First-principles data

| compound | space group | theory | remark | energy of mixing from Fe3Co and Fe3Ni in the Fm-3m structure [meV/atom] |
|---|---|---|---|---|
| Fe6CoNi | P4/mmm | GAM | doubtful: it includes the strain energy of another functional's geometry | -2.833 |